compound, space group, system, method, remark, result
"Si–O scission (cluster: Si(CH3)(OH)2-OSiH3, model for: low-k OSG, etchant: aq. NH2O⁻)", -, "3 further explicit waters, etchant at 1 mol/L, associative path", ωB97M-V/SMD//B3LYP-D4, this method missed its lab check, "Gibbs energy of the reactant complex relative to the separated reactants (25 °C) -25.0 kJ/mol; Gibbs energy of the first transition state relative to the separated reactants (Si-O forms, 25 °C) 22.8 kJ/mol; Gibbs energy of the intermediate relative to the separated reactants (adduct, 25 °C) 10.0 kJ/mol; Gibbs energy of the second transition state relative to the separated reactants (Si-O breaks, 25 °C) 31.0 kJ/mol; Gibbs energy of the product complex relative to the separated reactants (25 °C) -8.3 kJ/mol"
first transition state in the aqueous cleavage of the Si-H bond of Si-H on the dimer of a nine-atom cage cut from Si(100) and capped with H (a cluster model of silicon) by F⁻, -, "3 further explicit waters, etchant at 1 mol/L, associative path; at this point: Si-O forms and 2 H transfers", ωB97M-V/SMD//B3LYP-D4, -, Si-H Wiberg bond order (bond to the leaving group) 0.92; intrinsic atomic orbital charge on the central Si 0.27 e; intrinsic atomic orbital charge on the leaving H -0.12 e; Si-O Wiberg bond order (forming bond) 0.22
bare rutile-phase TiO2(110) slab, -, "reaction Ti* + HCOOH(g) → Ti(HCOO)* + H* (on O) at a top Ti atom (originally bonded to 5 O), 1.15 nm² cell", HSE06-D3(BJ)//r²SCAN+rVV10, not checked against measurements; sensitive to the slab's thickness, reaction energy of the ligand's uptake -2.14 eV
Ge–Si oxidation by HO2⁻(aq) in SiGe modeled as the Ge(SiH3)(OH)2-SiH3 cluster, -, "1 further explicit water, etchant at 1 mol/L, multistep oxidation", ωB97M-V/SMD//B3LYP-D4, "this method missed its lab check; with so few waters the separated reactants lie too high, so the etchant seems too reactive", electronic energy of the reactant complex relative to the separated reactants -48.7 kJ/mol; electronic energy of the first transition state relative to the separated reactants (Si-O forms) -44.4 kJ/mol; electronic energy of the first intermediate relative to the separated reactants (with the bond whole) -72.8 kJ/mol; electronic energy of the second intermediate relative to the separated reactants (with the bond broken and nothing in its place) -89.6 kJ/mol; electronic energy of the third transition state relative to the separated reactants (Ge-O forms and O-O breaks) -38.6 kJ/mol; electronic energy of the product complex relative to the separated reactants -525.1 kJ/mol
reaction MoCp(CO)2(NO)* → MoCp(CO)2* + NO* on Mo(110), -, -, harmonic transition-state theory on RPBE//rev-vdW-DF2, an earlier saddle may be higher; it probably has a faster way to split, "log10 of the forward rate constant in s⁻¹ (200 °C) 7.0; log10 of the forward rate constant in s⁻¹ (300 °C) 8.0; log10 of the forward rate constant in s⁻¹ (400 °C) 8.7; log10 of the backward rate constant in s⁻¹ (300 °C, per site at unit coverages) 3.6; log10 of the reaction probability per collision from the gas (300 °C) 0.0"
gaseous [InH2(NMe2)]2, -, -, PBE0-D3(BJ), -, dipole moment 0.21 D; HOMO energy -6.87 eV; theoretical HOMO-LUMO gap 6.31 eV; zero-point energy 498.8 kJ/mol; standard entropy at 298 K 481 J/(mol K); harmonic wavenumber of the strongest infrared band 572 cm-1
Si, -, "Be_Si center, charge -1, spin 1/2, about C3v symmetry, nucleus: Si with 3 Si at 2.36 Å and 1 Be at 2.37 Å, with the most spin", r²SCAN on HSE06 geometries, probably depends on the cell's size, net spin on the atom (in its Voronoi cell) 0.160 electrons
C-covered Ru(10-11) surface (atomic C adlayer), -, 0.93 nm² cell, optB88-vdW//rev-vdW-DF2, lies above a mixture of thinner and denser layers in rev-vdW-DF2, "mean formation energy per adsorbate (9.7 per nm², against CH4(g) and H2(g)) 1.57 eV"
Si4O5N2 layer on Si(001), -, "Si dangling bond (backed by three Si, a centre of the Pb family) with added S near the interface, 0.9 Å into the Si from interface 1", HSE06, one site in one model, "net spin moment (charge state -1) 0.00 μB; length of the S atom's shortest bond, to Si (charge state -1) 2.143 Å; intrinsic atomic orbital (IAO) charge of the S atom (charge state -1) -0.53 e"
"fluorinated m-HfO2(-111), F areal density 18.3 × 10¹⁴ cm⁻²", -, "reaction Hf(C2H5)* + F* + C2H6(g) → Hf(C2H5)2* + HF(g) at a top Hf atom (originally bonded to already come out onto the surface, 6.3 Å from its site, and has 6 F), in a rebuilt form of the surface, 1.31 nm² cell", ωB97M-V//r²SCAN+rVV10, "not checked against measurements; the surface has many rebuilt forms, and lower ones may exist; the surface is metastable, as it has a lower form", reaction energy of the ligand's uptake 2.41 eV
the reaction Si3H8* → SiH3SiHSiH3* + H* on Si-terminated C54-TiSi2(111) precovered with 10.3 Cl per nm², -, 1.36 nm² cell, RPBE//rev-vdW-DF2, "the layer has a lower arrangement that the search missed; the surface itself rearranges; counts from the reactant's rearranged layer; the top may be too high, as its layer is in a higher form than the reactant's; may include a further rebuilding of the surface; the clean surface was searched harder than the layer; it binds differently on the clean surface; the clean surface's value is doubtful", "energy of the transition state less that on the clean surface, both relative to the gas 2.91 eV"
gaseous AlH2Br⁻, -, "doublet, anion of: bromodihydridoaluminium", ωB97X-D3(BJ), -, zero-point energy 0.348 eV
oxygen vacancy in amorphous gallium–zinc oxide (Ga:Zn atomic ratio 1:2), -, 156-atom sample no. 1, DD-PBE0, a learned potential made the glass; not checked against measurements, long-range migration barrier from the deepest site (charge +2) 1.58 eV
amorphous oxide with a metal composition of In:Ga:Zn = 4:2:3, -, "In atom (bonded to 5 O; 3.46 Å from the defect) at an O vacancy holding one H (charge +1; as H on metal; the missing O was bonded to 1 In, 1 Ga and 1 Zn; nearest metals Ga at 1.9 Å, Zn at 2.3 Å, In at 2.6 Å, Zn at 3.0 Å and In at 3.5 Å)", r2SCAN, "such values missed their lab check, which had only other elements; a learned potential made the glass", quadrupole coupling C_Q of ¹¹⁵In -150 MHz; field-gradient asymmetry η 0.70
"free-standing HfO2 slab (parent phase: monoclinic P21/c, orientation: (001), cation layers: 6)", -, with 1 NH3 taken up on each face per 26 Å² cell, LDA on r²SCAN+rVV10 geometries, not checked against measurements, "surface energy (mean of both faces, relative to the crystal and free NH3 at 0 K) 0.72 J/m²; energy relative to the bulk monoclinic (P21/c) phase and free NH3 at 0 K 196.3 meV per cation; energy change from the bare film (per NH3 taken up, negative if favorable) -2.094 eV"
the reaction Ti(NH2)F4* → Ti(NH2)F3* + F* on N/Ti-terminated TiN(100), -, -, rev-vdW-DF2, -, Ti-F distance in the transition state (breaking bond) 3.32 Å; magnitude of the transition state's imaginary frequency (rigid slab) 115 cm-1; net Bader charge on the adsorbate in the transition state -1.26 e; zero-point correction to the forward barrier -0.01 eV
tetragonal ZrO2, -, Se_O center, r2SCAN, -, unpaired electrons (charge +6) 0.0; unpaired electrons (charge +2) 0.0; unpaired electrons (charge 0) 0.0; unpaired electrons (charge -2) 0.0; unpaired electrons (charge -4) 0.0
reduced-density amorphous InGaZnO4 (ρ = 4.75 g cm⁻³), -, "Ga atom (bonded to 4 O at 1.81 to 1.89 Å), defect-free, quenched sample 6", LAK on r²SCAN geometries, such values missed their lab check; a learned potential made the glass, quadrupole coupling C_Q of ⁷¹Ga -17.9 MHz
rhombohedral Sb2Te3, R-3m, "N on Te's site, on the 6c site with 3 Sb neighbours at a mean 3.00 Å", r²SCAN+rVV10, -, "distance from the N atom to its nearest neighbour, Sb (charge -1) 2.13 Å; displacement of the N atom from the lattice site (charge -1) 1.04 Å"
an isolated pair of neutral He and Sc atoms, -, "lowest electronic state found, relative to the separate atoms", scalar-relativistic r²SCAN, not checked against measurements, interaction energy (0.25 Å apart) 699.7 eV; interaction energy (0.3 Å apart) 479.2 eV; interaction energy (0.35 Å apart) 335.7 eV; interaction energy (0.4 Å apart) 240.2 eV; interaction energy (0.45 Å apart) 175.7 eV; interaction energy (0.5 Å apart) 131.5 eV
amorphous SiO2 with 4.1×10¹⁴ OH/cm², -, "reaction O-H* + HfCp(NMe2)3 → O-Hf(C5H5)(NMe2)2* + HNMe2 (HfCp(NMe2)3 = (cyclopentadienyl)tris(dimethylamido)hafnium) at a full inhibitor layer of bis(dimethylamino)dimethylsilane (bound by SiMe2(NMe2)2 + H* → SiC4H12N* + C2H7N; 2.1 per nm²), less one molecule per cell,, 1.45 nm² cell, gas at 10 Pa", transition-state theory on rev-vdW-DF2//r²SCAN+rVV10, not checked against measurements; one patch of a glass that a learned potential made; the reference layer relaxed to a lower form; the slab has a lower form; with estimated vibrations, Arrhenius activation energy of the reaction from the adsorbed state (250 °C) 0.18 eV; log10 of the rate constant of the reaction from the adsorbed state in s⁻¹ (250 °C) 10.6; log10 of the reverse rate constant in s⁻¹ (250 °C) 6.2; log10 of the reaction probability per collision (250 °C) -1.9
SiN* dissociation to N* + Si* over Si-terminated NbSi2(10-12), -, -, rev-vdW-DF2, not checked against measurements; the surface itself rearranges, reaction energy (each species adsorbed separately) 0.45 eV
amorphous In-Ga-Zn oxide (In:Ga:Zn = 2:1:1), -, "O atom (bonded to 2 In, 1 Ga and 1 Zn at 1.86 to 2.46 Å), defect-free, quenched sample 7", r2SCAN, such values missed their lab check; a learned potential made the glass, quadrupole coupling C_Q of ¹⁷O -4.56 MHz; field-gradient asymmetry η 0.51
BH(OH2)⁺ + H dissociation pathway of isolated BH2(OH2)⁺, -, -, ωB97M-V//ωB97X-D3(BJ), not checked against measurements, dissociation energy at 0 K 4.87 eV